Computed values

Crystal & Space group & Theory & Lowest ω_opt(Γ) (< 0 if imaginary) [cm⁻¹] \\
\hline
WNbC2 & Pmm2 & GGA-PBEsol & 174.6 \\